Computed values

compound	space group	case	theory	remark	result
atomic F on the Mo/Si-terminated tetragonal MoSi2(110) surface	-	F coverage 1.9 atoms/nm², lowest-energy site	rev-vdW-DF2	-	height of F relative to the top atomic plane of the clean surface 2.02 Å; d_min(F–Mo) 1.95 Å; Bader charge on F -0.65 e
surface reaction Ni(CH2CHCH2)2_ads → Ni(CH2CHCH2)_ads + CH2CHCH2_ads on NiAl(100), Al termination	-	-	r2SCAN+rVV10//rev-vdW-DF2	this method puts whole depositions too far uphill	reaction energy at infinite separation of the adsorbed species -1.11 eV
Al/Ru-terminated RuAl(110) with O in a subsurface interstitial position	-	areal oxygen concentration 1.3 nm⁻², lowest-energy configuration with the atom in the first 2.15 Å below the surface	rev-vdW-DF2	-	maximum displacement of the host atoms 0.53 Å; host-lattice distortion energy E_dist 1.10 eV
Si2H6* → SiH3SiH2* + H* reaction on tmm-precovered (2.1 tmm/nm²) RuSi(110) of CsCl type with Ru/Si termination	-	0.97 nm² cell, tmm: trimethylenemethane	r2SCAN+rVV10//rev-vdW-DF2	not checked against measurements; an adsorbate has partly split; it may split as it lands; a bond is so stretched that an adsorbate may be little more than its pieces	reaction energy at infinite separation of the adsorbed species -0.10 eV
the reaction SiIOH* → OH* + SiI* on Si-terminated Mo5Si3(110)	-	-	r2SCAN+rVV10//rev-vdW-DF2	not checked against measurements	reaction energy at infinite separation of the adsorbed species 0.10 eV
the reaction H2O2* → 2 OH* on Mo(110) precovered with 1.7 PhEt per nm²	-	1.75 nm² cell, PhEt: ethylbenzene	rev-vdW-DF2	this method missed its lab check on clean surfaces' barriers; the search may have missed a lower arrangement of the layer; no saddle, as the path falls straight to the products; a reactant or product has no intact minimum	E_max(proposed path) − E(separately adsorbed products) 5.14 eV; barrier along the proposed path, relative to the gas-phase reactant -0.76 eV
amorphous indium gallium zinc oxide with an atomic ratio of In:Ga:Zn = 1:4:1	-	Ga atom (bonded to 5 O; 2.45 Å from the defect) at interstitial H (charge -1; as a hydroxyl; nearest metals Ga at 2.3 Å, Ga at 2.5 Å, Ga at 2.5 Å, Ga at 2.9 Å and In at 3.3 Å)	r²SCAN	not checked against measurements; a learned potential made the glass; metals trap two of the electrons, and in HSE06 such forms are almost never as stable as charge +1; includes a lasting rearrangement of the glass; without the cell's charged background, about 0.2 eV higher per unit of positive charge; with the core hole its sign may differ	Ga 1s binding energy shift in the initial-state approximation, relative to the Ga mean in the pristine film 0.22 eV; Ga 1s binding energy shift in the initial-state approximation, relative to the same atom without the defect 0.35 eV
ScF3(100), fivefold site	-	reaction Sc* + 3 F* + 2 C2H6(g) → Sc vacancy + ScF(C2H5)2(g) + 2 HF(g) at a top Sc atom (originally bonded to 5 F), 1.62 nm² slab cell	ωB97M-V//r2SCAN+rVV10	r2SCAN+rVV10 missed its lab check on which materials etch; includes a rearrangement of the surface; the vacancy's form may be peculiar to r2SCAN+rVV10	overall reaction energy, normalized per atom removed 10.70 eV
hydroxylated w-ZnO(0001) with a bridging OH coverage of 5.6 nm⁻²	-	O atom (bonded to H and C, and to Zn of the surface; donating an H bond to O) of intact adsorbed HCOOH, surface coverage 0.92 nm⁻²	HSE06 ΔSCF on r2SCAN+rVV10 geometries	the slab has an unscreened polarization field; the slab's own field lowers the top's lines by roughly 0.2 eV against the substrate's; at best metastable, as a reacted form is lower; a bond of the surface opens	O 1s core-level binding energy (CLBE, from the surface's pre-adsorption vacuum level, aligned to one measured peak) 535.80 eV; XPS chemical shift of O 1s from the substrate component 2.69 eV
amorphous indium gallium oxide (1:2 In:Ga) with one O replaced by Cl	-	on a host O site, original nearest neighbours Ga (1.84 Å), Ga (1.88 Å) and In (2.17 Å)	r²SCAN	a learned potential made the glass; not checked against measurements; one site in one model; may include the glass's own relaxation	Fermi level, counted upwards from the conduction band minimum, at which the ion takes two electrons and parts into a neutral O vacancy and a distant ion (charge +1) 0.72 eV
hexagonal La2O3	P-3m1	C on La's site, net spin 1 μB at charge -4 and 0 μB at charge -5	HSE06	the same atoms are lower as another defect; an unsure charge correction; such barriers missed their lab check, and real ones can be far lower	classical electron capture barrier at charge -4 from the configuration coordinate diagram 0.00 eV; Marcus electron-capture barrier, q = -4 0.00 eV
CoSi	P213	interstitial Br, under 1 bar each of HBr and H2, if no compound forms	PBEsol on rescaled r2SCAN geometries	not checked against measurements; the small cell strains the interstitial, raising its energy	log10 of the equilibrium concentration of dissolved Br in atoms per host atom at 100 °C -151.1; log10 of the equilibrium concentration of dissolved Br in atoms per host atom at 400 °C -86.1; log10 of the equilibrium concentration of dissolved Br in atoms per host atom at 800 °C -55.9
C substituting for Si at the symmetric Σ3 [1-10] tilt grain boundary with (111) boundary plane in fluorite NiSi2	-	area per solute atom of 0.88 nm²	r²SCAN	not checked against measurements	free-surface segregation energy from its most stable form, off the lattice sites beside an empty Si site, in bulk NiSi2 (negative if bound) (solute at its most stable site on either fracture surface) -0.76 eV
Si-site vacancy close to the SiO2/4H-SiC interface, model 3 with SiO2 on both polar faces	-	in 4H-SiC, 3.2 Å from interface 1 on the Si face (0001) facing SiO2, bonded to 4 C	HISS	one site in one model; the defect moves or rebonds away from this site; a broken-symmetry spin state; the same calculation in HSE06 missed its lab check	Hubbard U of the defect level, U_eff, with q = +1 as the middle charge state 0.82 eV; Hubbard U of the defect level, U_eff, with q = 0 as the middle charge state -0.30 eV; Hubbard U of the defect level, U_eff, with q = -1 as the middle charge state 0.67 eV
ordered PbZr0.5Ti0.5O3	R3m	Au-for-Ti substitution	DD-RSH-CAM	spin-orbit coupling matters here, and is left out; less sure for a partly filled d or f shell	trap level Et − Ev (+/−) 1.35 eV; trap depth Ec − Et (+/−) 3.07 eV; trap level Et − Ev (−/3−) 1.54 eV; trap depth Ec − Et (−/3−) 2.87 eV
cubic Y2O3	-	complex formed by an Al-for-Y substitution and a Hf-for-Y substitution, charge 0, spin 1/2, on the Y site with 6 O at a mean 2.28 Å and the Y site with 6 O at a mean 2.28 Å, about C1 symmetry, nucleus: Y with 6 O at 2.24 to 2.52 Å, with the most spin	HSE06	-	integrated spin magnetization in the atom's Voronoi volume 0.204 electrons; s contribution to the site's PAW-sphere spin magnetisation 0.014 electrons; l = 1 component of the spin population in the atom's PAW sphere 0.021 electrons; d contribution to the site's PAW-sphere spin magnetisation 0.106 electrons; f-orbital spin population in the atom's PAW sphere 0.003 electrons
Ge	-	substitutional Cd impurity, at the measured lattice, charge 0, spin 1, about C3v symmetry, nucleus: Ge with 4 Ge at 2.45 Å, 6.12 Å from the atom with the most spin, mean of 6 alike	DD-PBE0 on HSE06 geometries	probably depends on the cell's size; sensitive to the k-mesh	integrated spin magnetization in the atom's Voronoi volume 0.017 electrons
gas-phase dissociation TeMe(NHtBu) → Te(NHtBu) + CH3	-	-	ωB97M-V//ωB97X-D3(BJ)	not checked against measurements	dissociation energy at 0 K 2.14 eV
the reaction Cu(P(CH3)3)(Cp)* → Cu(cyclo[CCHCHCHCH])(P(CH3)3)* + H* on Al-terminated θ-CuAl2(001) precovered with 6.0 C2H5 per nm²	-	1.83 nm² cell	rev-vdW-DF2	the barrier may be too high, as the path starts above the reactants' lowest state; the surface itself rearranges; the layer rearranges into a higher form than its reference, and a lower one may exist; the search may have missed a lower arrangement of the layer	C-H bond length in the transition state (breaking bond) 1.65 Å; magnitude of the TS imaginary frequency with the slab atoms held fixed 1100 cm⁻¹; zero-point energy correction to the forward activation energy -0.18 eV
the reaction Ni(iPr-dad)2(g) + 12 NH3(g) → Ni(s) + 16 HCN(g) + 26 H2(g)	-	iPr-dad: 1,4-diisopropyl-1,4-diazabutadiene	optB88-vdW//rev-vdW-DF2	this method missed its lab check, putting depositions too far uphill	electronic energy change of the reaction, ΔE 34.14 eV; reaction Gibbs energy at 200 °C with all gaseous species at partial pressures of 1 bar 8.80 eV; reaction Gibbs energy at 300 °C with all gaseous species at partial pressures of 1 bar 4.83 eV; reaction Gibbs energy at 400 °C with all gaseous species at partial pressures of 1 bar 0.79 eV
C	Fd-3m	complex formed by a substitutional S impurity and an interstitial H atom, most stable geometry for each charge state	HSE06	-	trap level Et − Ev (+/0) 4.05 eV; pressure dependence of the (+1/0) level above EV, d(ET − EV)/dP 3 meV/GPa; pressure derivative of the (+1/0) level depth below the conduction-band minimum 2 meV/GPa
theta-Al2O3	C2/m	Hf on Al's site next to a vacancy of O, in its lowest form at each charge	DD-r2SCAN	not checked against measurements	relaxation volume ΔV_rel of the 0 charge state 6.7 Å³
amorphous indium gallium zinc oxide with an atomic ratio of In:Ga:Zn = 4:1:1	-	O atom (bonded to 2 In, 1 Ga and 1 Zn; 3.67 Å from the defect) at an O vacancy (charge 0; the missing O was bonded to 2 In and 1 Ga; nearest metals Ga at 1.6 Å, In at 1.8 Å, In at 2.5 Å, In at 3.3 Å and In at 3.5 Å)	LAK on r2SCAN geometries	such values missed their lab check; a learned potential made the glass	¹⁷O quadrupole coupling constant (C_Q) -2.01 MHz
bare tetragonal SrTiO3(001), TiO2-ended	-	ordered monolayer of the sulfonic acid C12H26O3S (R-SO3H → RSO3* + H*, R = dodecyl, H* on a surface anion), 3.3 molecules per nm², 1 per cell	rev-vdW-DF2	this kind of calculation missed its lab check; such changes were mostly too negative	vacuum level shift ΔE_vac on coating, excluding band bending -1.12 eV